At the PBEsol ΔSCF on r²SCAN+rVV10 geometries level, a surface Ru atom (bonded to 9 Ru, and to O of the adsorbate; 1.2 Å below the adsorbate-free surface's top heavy atom) beside intact adsorbed acetic acid on Ru(0001) with one hcp-bound O atom per four top-layer Ru atoms (2×2 periodicity) (adsorption density 0.99 nm⁻²) shows a Ru 3d5/2 BE (vs. EF, one-point calibration to experiment) of 279.80 eV and a Ru 3d5/2 BE shift from the substrate signal of -0.20 eV.

According to r²SCAN-D4//ωB97X-D3(BJ), the gas-phase dissociation AlCl2(NHtBu) → AlCl2 + NHtBu (remark: not checked against measurements) has a BDE(0 K) of 4.01 eV.

According to hybrid DFT (HSE06), a C interstitial defect in β-gallium oxide in C2/m (M_tot = 0 μ_B at q = 0, M_tot = 1 μ_B at q = -1, metastable state at q = 0) (remark: a lower electronic state was found; one vibration describes it poorly; the host also self-traps holes; such values missed their lab check) has an emission bandwidth at 0 K for hole capture by a center of charge -1 of 0.51 eV.

At the CCSD(T)//PBE0-D3(BJ) level, the gas-phase reaction Ru(CO)4(PF3) → Ru(CO)3(PF3) + CO shows a bond dissociation enthalpy, ΔH_298 of 136.0 kJ/mol.

At the DFT (r2SCAN) level, an O atom (bonded to 1 Ga and 2 Zn; 3.92 Å from the defect) at an O vacancy holding two H (charge 0; as two H on metals; the missing O was bonded to 3 In and 1 Ga; nearest metals Ga at 1.9 Å, In at 2.3 Å, In at 2.4 Å, In at 2.8 Å and In at 3.6 Å) in amorphous InGaZnO4 with a low mass density of 5.53 g cm⁻³ (remark: such values missed their lab check; a learned potential made the glass; includes a lasting rearrangement of the glass) shows a NQCC C_Q for ¹⁷O of 4.47 MHz and an asymmetry parameter of the nuclear quadrupole interaction of 0.68.

According to r²SCAN+rVV10, a single Cu adatom on Mo(110) with 0.25 ML Ir substituted into the top layer (remark: the added element's arrangement is assumed) has a distance to the closest Ir atom at the energetically most favorable site of 2.45 Å, a perpendicular height over the clean surface's highest atom, in the most favorable site of 1.70 Å, a Bader charge at the most stable site of -0.15 e and an absolute Hirshfeld spin moment of the adatom at its most stable site of 0.00 μ_B.

According to harmonic transition-state theory on rev-vdW-DF2, SiF2I* dissociation to SiFI* and F* on C54-phase TiSi2(131) with mixed Si/Ti termination (indexed with a < b < c) (remark: this method missed its lab check on barriers) has a log₁₀ of the forward rate constant kf (s⁻¹) at 200 °C of 5.8, a log₁₀ of the forward rate constant kf (s⁻¹) at 300 °C of 7.0, a log₁₀ of the forward rate constant kf (s⁻¹) at 400 °C of 7.8 and a lg(k_rev/s⁻¹) at 300 °C, site-normalised, unit coverages of 2.2.

At the transition-state theory on HSE06-D3(BJ)//r²SCAN+rVV10 level, the reaction O-H* + HfCp(NMe2)3 → O-Hf(C5H5)(NMe2)2* + HNMe2 (HfCp(NMe2)3 = (cyclopentadienyl)tris(dimethylamido)hafnium) at a full inhibitor layer of butyltrihydroxysilane (bound by Si(nBu)(OH)3 + H* → SiC4H11O2* + H2O; 2.8 per nm²) on amorphous SiO2 with 4.1 OH/nm² (1.45 nm² surface unit cell, gas-phase pressure of 10 Pa) (remark: not checked against measurements; an unconfirmed saddle; one patch of a glass that a learned potential made; the separated products may be too high; the slab has a lower form; with estimated vibrations) shows a lg(r_net / s⁻¹) per site, competing pathways excluded, T = 150 °C of -11.1, a lg(r_net / s⁻¹) per site, competing pathways excluded, T = 250 °C of -9.9 and a lg(r_net / s⁻¹) per site, competing pathways excluded, T = 350 °C of -9.1.

At the harmonic transition-state theory on rev-vdW-DF2 level, the reaction CCCCC* → CCCC* + C* on Al/Sc-terminated Al3Sc(111) (remark: this method missed its lab check on barriers; an adsorbed atom has sunk below the surface) shows a lg(k_rev/s⁻¹) at 300 °C, site-normalised, unit coverages of -0.5.

According to HSE06 at r²SCAN's lattice, a defect pair of a N-site vacancy and a H interstitial defect in gallium nitride (charge 0, Cs symmetry, local vibrational mode: the 2nd highest of 3, a bend or wag of H across its bonds to Ga and Ga) has a harmonic vibrational wavenumber of 842 cm⁻¹.

At the r²SCAN+rVV10 level, an F atom (bonded to C; one of 3 alike) of intact adsorbed CF3 on bare Ir(111) surface (adsorption density 0.98 nm⁻²) shows a F–C bond length of 1.36 Å and a vertical distance above the highest heavy atom of the adsorbate-free surface of 2.7 Å.

According to hybrid DFT (HSE06), an As substitutional on O in monoclinic hafnium oxide in P21/c (at the O site with 3 Hf neighbors (average distance 2.08 Å), spin moment 0 μB in the +7 charge state and 1 μB in the +6 charge state) (remark: it has rearranged away from the named sites; one charge is never the lowest (negative U); an unsure charge correction; the host also self-traps holes; such energies were too low in their lab check) has an optical ionization energy (vertical) for hole detrapping from charge +7 of 4.41 eV.

According to HSE06+rVV10 on r²SCAN+rVV10 geometries, single Ti atom on suspended single-layer InSe with one V_Se in the top face (remark: not checked against measurements; leaving the opening costs more; a lower state that displaces an atom of the sheet isn't counted) has an Eb for penetration through the sheet, from the most stable site of 1.26 eV.

According to transition-state theory on optB88-vdW//r²SCAN+rVV10, the reaction Si-H* + PCl3 → Si-Cl* + PHCl2 on Si(100)-2×1:H, with a single H on every dimer atom (1.18 nm² surface unit cell, gas-phase pressure of 10 Pa) (remark: r2SCAN+rVV10 missed its lab check on sticking probabilities) has an Arrhenius activation energy at 250 °C, relative to the adsorbed state of 1.06 eV, a log10 of the forward rate constant from the adsorbed state (s⁻¹) at 250 °C of 2.2, a log10 kr (reverse reaction, kr in s⁻¹) at 250 °C of -2.7 and a log10 of the reactive sticking coefficient at 250 °C of -10.5.

According to DD-PBE0 on HSE06 geometries, a defect pair of a B substitutional on C and an O substitutional on C in 4H-silicon carbide (4H polytype, charge 0, spin 1/2, on the hexagonal site of C and the quasi-cubic site of C, about Cs symmetry, nucleus: Si with 3 C at 1.86 to 1.87 Å, with the most spin) has a local spin population from Voronoi analysis of 0.432 electrons.

At the r²SCAN-D4//ωB97X-D3(BJ) level, gaseous TeO(OH)2 (name: dihydroxooxotellurium) (remark: not checked against measurements) shows a vertical ionization potential of 10.28 eV, an adiabatic ionisation energy of 9.91 eV, an adiabatic electron affinity EA_ad of 1.24 eV and a negative-ion vertical detachment energy of 2.57 eV.

At the hybrid DFT (HSE06) level, regular Si-Si bond near the Si4O5N2/Si(001) interface (1.0 Å into the Si from interface 1, total charge 0, reaction: Si-Si + H2O → Si-OH + H-Si) (remark: one path at one site in one model; not checked against measurements) shows an Ea (forward) of 2.16 eV, an Ea,rev of 1.85 eV and a reaction energy (negative = exothermic) of 0.31 eV.

At the ωB97M(2)//PBE0-D3(BJ) level, gaseous WF shows an energy of the quartet relative to the sextet of 39.9 kJ/mol.

According to DFT (r2SCAN), Si solute at the CSL-matched Cu(111)‖Ru(0001) interface (Γ = 1/0.72 atoms/nm², 13:12 interface supercell, twisted by 16.1°, Ru lattice strained -2.7% and -2.7%) (remark: this method missed its lab check; an idealized interface, with no sites tried inside the Ru; the conductor would break within itself first) has a change in Griffith work of interfacial separation per solute atom (Rice-Wang, negative if embrittling), solute on the ruthenium fracture surface of 0.12 eV and a change in work of separation per area for cleavage that leaves the solute on ruthenium of 0.03 J/m^2.

At the DFT (r2SCAN) level, an Ir substitutional on Si in beta-silicon nitride (remark: this charge state isn't settled) shows a Bader charge of the Ir atom in charge state -1 of 1.04 e.

At the rev-vdW-DF2 level, solid Al(C4H11N)(Me)Cl2 (C4H11N has SMILES CC(C)(C)N) (molecular solid, SG P212121, 4 f.u./primitive cell) (remark: this method missed its lab check on differences between like compounds; melting and decomposition are ignored; this method overstates metal-organics' vapor pressures, on average over tenfold; this functional's sublimation energies depend on the pseudopotentials) shows a log₁₀(P_sat/Pa) at 25 °C of -3.4, a log₁₀(P_sat/Pa) at 100 °C of 0.5, a log₁₀(P_sat/Pa) at 150 °C of 2.3, a log₁₀(P_sat/Pa) at 200 °C of 3.7 and a T_sub at a vapor pressure of 1 Torr of 417 K.

At the optB86b-vdW on r²SCAN geometries level, Mo diffusion via vacancies in tantalum carbide in Fm-3m (occupying the Ta lattice site, associated with a missing Ta atom) (remark: not checked against measurements; a lower path may be missing; activation energies built on it missed their lab check) shows a migration energy for three-dimensional diffusion of 5.10 eV and an energy of the highest solute–vacancy exchange transition state above the lowest-energy solute–vacancy pair of 4.68 eV.

According to ωB97M-V/SMD//B3LYP-D4, the aqueous Si(OSiH3)3–F + H2O reaction (Si–F cleavage assisted by H3PO4, cluster model of fluorinated SiO2) (3 additional explicit water molecules, 1 M etchant, associative mechanism) (remark: this method missed its lab check) has a gas-phase electronic contribution to ΔG‡ at 25 °C of -14.1 kJ/mol, a ΔΔG‡_solv (continuum model, 25 °C) of 17.3 kJ/mol, a vibrational zero-point term in the activation Gibbs energy at T = 25 °C of 4.9 kJ/mol, a thermal enthalpy contribution to ΔG‡ at 25 °C of -4.1 kJ/mol and a −TΔS contribution to ΔG‡ at 25 °C of 67.5 kJ/mol.

According to harmonic transition-state theory on rev-vdW-DF2, the reaction Ru(CH3CH(CH2)CH3)F4* → RuF4* + CH3CH(CH2)CH3* on Al-terminated RuAl(100) (remark: this method missed its lab check on barriers; only an estimate, as no saddle converged) has a log₁₀ of the forward rate constant kf (s⁻¹) at 200 °C of -4.7, a log₁₀ of the forward rate constant kf (s⁻¹) at 300 °C of -1.4, a log₁₀ of the forward rate constant kf (s⁻¹) at 400 °C of 0.9 and a lg(k_rev/s⁻¹) at 300 °C, site-normalised, unit coverages of -4.9.